DFT results

AM05 gives the chalcopyrite GaAgS₂ (110) surface in I4̄2d (5.9 Å film) an electron affinity of 4.16 eV.